Simulation summary

At the HSE level, Ca2SnO4 (space group Pbam) (remark: without LO-TO splitting) shows an ω_max(Γ) of 634 1/cm.